(101)-oriented olivine lithium manganese phosphate surface | r²SCAN+U | ionization energy 4.9 eV
(100)-oriented Cu2HfI6 surface (space group P2_1/c) | r²SCAN+rVV10 | ionization energy 5.7 eV